Computed values

decomposition of adsorbed CHCHC(O)CHCHCCH to adsorbed CHCHC(O)CHCHC and adsorbed CH on the Mo(110) surface | rev-vdW-DF2 | C-C distance in the transition state (breaking bond): 2.02 Å | magnitude of the transition state's imaginary frequency (rigid slab): 330 cm-1 | net Bader charge on the adsorbate in the transition state: -3.09 e | zero-point correction to the forward barrier: -0.06 eV
the reaction CCHCHCCHC* → CHCCHCHC* + C* on Rh(111) precovered with 4.0 N per nm², 1.01 nm² cell | rev-vdW-DF2 (remark: the layer rearranges into a higher form than its reference, and a lower one may exist) | C-C distance in the transition state (breaking bond): 2.22 Å | magnitude of the transition state's imaginary frequency (rigid slab): 224 cm-1 | net Bader charge on the adsorbate in the transition state: -0.61 e | zero-point correction to the forward barrier: -0.06 eV
CCN* dissociation into CN* and C* on Ru(10-15) | rev-vdW-DF2 | C-C distance in the transition state (breaking bond): 2.01 Å | magnitude of the transition state's imaginary frequency (rigid slab): 449 cm-1 | net Bader charge on the adsorbate in the transition state: -1.14 e | zero-point correction to the forward barrier: -0.05 eV
dissociation of adsorbed CCHCHCHC into adsorbed CHCHC and CHC on the Al-terminated Al<sub>3</sub>Ti(110) surface | rev-vdW-DF2 | C-C distance in the transition state (breaking bond): 2.16 Å | magnitude of the transition state's imaginary frequency (rigid slab): 327 cm-1 | net Bader charge on the adsorbate in the transition state: -4.59 e | zero-point correction to the forward barrier: -0.10 eV
reaction iPr-dad* → 2 CH3CH(CH3)NCH* on Ni(111), iPr-dad: 1,4-diisopropyl-1,4-diazabutadiene | rev-vdW-DF2 | C-C distance in the transition state (breaking bond): 1.88 Å | magnitude of the transition state's imaginary frequency (rigid slab): 410 cm-1 | net Bader charge on the adsorbate in the transition state: -0.70 e | zero-point correction to the forward barrier: -0.05 eV
decomposition of adsorbed CCHCHCO to adsorbed CHCHC and adsorbed CO on the Ir(211) surface | rev-vdW-DF2 | C-C distance in the transition state (breaking bond): 1.68 Å | magnitude of the transition state's imaginary frequency (rigid slab): 274 cm-1 | net Bader charge on the adsorbate in the transition state: -0.58 e | zero-point correction to the forward barrier: -0.07 eV
CHCCH* → CHC* + CH* over the Si-terminated (011) facet of IrSi (b < a < c) | rev-vdW-DF2 | C-C distance in the transition state (breaking bond): 2.02 Å | magnitude of the transition state's imaginary frequency (rigid slab): 463 cm-1 | net Bader charge on the adsorbate in the transition state: -1.62 e | zero-point correction to the forward barrier: -0.08 eV
decomposition of adsorbed CC(O)C(O)O to adsorbed CCO and adsorbed CO<sub>2</sub> on the Cu(111) surface | rev-vdW-DF2 | C-C distance in the transition state (breaking bond): 1.80 Å | magnitude of the transition state's imaginary frequency (rigid slab): 389 cm-1 | net Bader charge on the adsorbate in the transition state: -1.22 e | zero-point correction to the forward barrier: -0.04 eV
CHCHCH_ads → C<sub>2</sub>H<sub>2</sub>_ads + CH_ads on the Ni/Si-terminated (111) face of NiSi (areal density of preadsorbed Si = 13.0 nm⁻²), 1.16 nm² of surface per periodic cell | rev-vdW-DF2 | C-C distance in the transition state (breaking bond): 2.60 Å | magnitude of the transition state's imaginary frequency (rigid slab): 170 cm-1 | net Bader charge on the adsorbate in the transition state: -3.08 e | zero-point correction to the forward barrier: -0.11 eV